First-principles data

Formula, Symmetry, System, Functional, Result
DySF, P4/nmm, (001) surface, r2SCAN+rVV10, surface energy σ 0.72 J/m²
Hf3N2O3, Cmcm, -, r2SCANh, calculated bandgap energy 4.49 eV
GaNb2O16ScSn2Ti2, P2, -, r2SCAN, B0 191 GPa
Ge3MgO6, P312, temperature: 300, Boltzmann equation in r2SCAN, "isotropic average of the lattice thermal conductivity at 300 K at the r2SCAN level 31.1 W/m-K; lattice thermal conductivity along the least conductive direction at 300 K (BTE, r2SCAN) 22.61 W/m-K; highest-to-lowest directional ratio of lattice thermal conductivity κl at 300 K obtained by solving the BTE with r2SCAN force constants 1.56; average phonon linewidth-to-frequency ratio at 300 K from the Boltzmann transport equation with r2SCAN 0.81 %; fraction of the phonon thermal conductivity carried by interband tunneling at 300 K (r2SCAN BTE) 0.55 %"